{"compound": "Ca2GaGe", "space_group": "Amm2", "method": "PBEsol", "remark": "without LO-TO splitting", "highest optical phonon frequency at Γ [1/cm]": 213}